Computed values

1. Ba2Cu2Cd2Te5 [P1], at 1.5 GPa: PET-OMAD-S (machine-learned potential) volume 29.1 Å³/atom
2. InAl2P2As [P3m1], on the lattice of GaAl2P2As: TPSS mean electron mass 0.38 m_e